Calculated properties

[PBE0-D3(BJ)//ωB97X-D3(BJ)] the gas-phase dissociative ionization e⁻ + AsFCl → AsF⁺ + Cl + 2 e⁻ (remark: not checked against measurements): thermodynamic threshold energy at 0 K = 12.75 eV
[r²SCAN-D4//ωB97X-D3(BJ)] electron-impact ion-pair formation from gas-phase BF₂(NH₃) giving BF(NH₃)⁺ and F⁻ (remark: not checked against measurements): thermodynamic threshold energy at 0 K = 9.42 eV
[r²SCAN-D4//ωB97X-D3(BJ)] gas-phase dissociative ionization e⁻ + EtSH → C2H5⁺ + SH + 2 e⁻, parent molecule: ethanethiol (remark: not checked against measurements): thermodynamic threshold energy at 0 K = 11.17 eV
[r²SCAN-D4//ωB97X-D3(BJ)] gas-phase dissociative ionization e⁻ + SnHMe → SnH⁺ + CH3 + 2 e⁻ (remark: not checked against measurements): thermodynamic threshold energy at 0 K = 9.58 eV
[ωB97M-V//ωB97X-D3(BJ)] H-loss channel forming CH₂I⁻ in DEA to gaseous CH₃I (remark: not checked against measurements): thermodynamic threshold energy at 0 K = 3.17 eV
[ωB97M-V//ωB97X-D3(BJ)] gas-phase dissociative electron attachment e⁻ + Mo(NtBu)Me2 → Mo(NtBu)Me⁻ + CH3 (remark: not checked against measurements): thermodynamic threshold energy at 0 K = 1.72 eV
[PBE0-D3(BJ)//ωB97X-D3(BJ)] electron-impact ion-pair formation from gas-phase SrCl₂ giving SrCl⁺ and Cl⁻ (remark: not checked against measurements): thermodynamic threshold energy at 0 K = 6.85 eV
[r²SCAN-D4//ωB97X-D3(BJ)] H-loss channel forming BCl⁻ in DEA to gaseous BHCl (remark: not checked against measurements): thermodynamic threshold energy at 0 K = 2.81 eV
[CCSD(T)//ωB97X-D3(BJ)] gas-phase dissociative ionization e⁻ + Hf(NMe2)(OMe) → Hf(OMe) + NMe2⁺ + 2 e⁻ (remark: not checked against measurements; a ground state's spin is unsure; the ion is taken intact, though it has a lower isomer): thermodynamic threshold energy at 0 K = 12.91 eV
[r²SCAN-D4//ωB97X-D3(BJ)] gas-phase dissociative electron attachment e⁻ + PdCp(NH2) → Pd(NH2)⁻ + Cp (remark: not checked against measurements): thermodynamic threshold energy at 0 K = 1.19 eV
[ωB97M-V//ωB97X-D3(BJ)] the gas-phase dissociative electron attachment e⁻ + ZrClBr2 → ZrClBr + Br⁻ (remark: not checked against measurements): thermodynamic threshold energy at 0 K = 1.27 eV
[PBE0-D3(BJ)//ωB97X-D3(BJ)] gas-phase ion-pair formation e⁻ + TaCl4(NMe2) → TaCl4⁺ + NMe2⁻ + e⁻ (remark: not checked against measurements): thermodynamic threshold energy at 0 K = 9.89 eV
[B2GP-PLYP-D3(BJ)//ωB97X-D3(BJ)] gas-phase dissociative electron attachment e⁻ + Ga(acac)2 → Ga(acac) + acac⁻, acac: acetylacetonato (remark: not checked against measurements): thermodynamic threshold energy at 0 K = -0.74 eV
[r²SCAN-D4//ωB97X-D3(BJ)] gas-phase dissociative electron attachment e⁻ + AlH(iBu) → Al(iBu) + H⁻ (remark: not checked against measurements): thermodynamic threshold energy at 0 K = 1.61 eV
[ωB97M-V//ωB97X-D3(BJ)] gas-phase dissociative ionization e⁻ + i-C3F7OCH3 → i-C3F7 + OCH3⁺ (rearranged) + 2 e⁻, parent molecule: heptafluoroisopropyl methyl ether: thermodynamic threshold energy at 0 K = 11.07 eV
[B2GP-PLYP-D3(BJ)//ωB97X-D3(BJ)] gas-phase dissociative ionization e⁻ + Ga(OEt)3 → Ga(OEt)2 + OEt⁺ (rearranged) + 2 e⁻ (remark: not checked against measurements): thermodynamic threshold energy at 0 K = 10.11 eV
[r²SCAN-D4//ωB97X-D3(BJ)] dissociative ionization of gaseous NClBr into NBr + Cl⁺ + 2 e⁻ by electron impact (remark: not checked against measurements): thermodynamic threshold energy at 0 K = 15.14 eV
[CCSD(T)//ωB97X-D3(BJ)] dissociative ionization of gaseous SbHCl₂ into SbCl₂ + H⁺ + 2 e⁻ by electron impact (remark: not checked against measurements): thermodynamic threshold energy at 0 K = 16.21 eV
[PBE0-D3(BJ)//ωB97X-D3(BJ)] the gas-phase ion-pair formation e⁻ + MoCl4(NH2) → MoCl3(NH2)⁺ + Cl⁻ + e⁻ (remark: not checked against measurements): thermodynamic threshold energy at 0 K = 6.95 eV
[B2GP-PLYP-D3(BJ)//ωB97X-D3(BJ)] gas-phase electron-impact dissociative ionization e + YI₂ → YI⁺ + I + 2e (remark: not checked against measurements; includes a large, rough spin-orbit shift): thermodynamic threshold energy at 0 K = 10.07 eV
[ωB97M-V//ωB97X-D3(BJ)] Br-loss channel forming MoO⁻ in DEA to gaseous MoOBr (remark: not checked against measurements; a ground state's spin is unsure): thermodynamic threshold energy at 0 K = 2.85 eV
[PBE0-D3(BJ)//ωB97X-D3(BJ)] dissociative ionization of gaseous BI₂ into BI + I⁺ + 2 e⁻ by electron impact (remark: not checked against measurements): thermodynamic threshold energy at 0 K = 12.83 eV
[r²SCAN-D4//ωB97X-D3(BJ)] loss of Cl⁻ from MoO₂Cl(NH₂) on gas-phase electron attachment to leave neutral MoO₂(NH₂) (remark: not checked against measurements): thermodynamic threshold energy at 0 K = 0.86 eV
[B2GP-PLYP-D3(BJ)//ωB97X-D3(BJ)] the gas-phase dissociative ionization e⁻ + GaBrI → GaBr⁺ + I + 2 e⁻ (remark: not checked against measurements): thermodynamic threshold energy at 0 K = 10.54 eV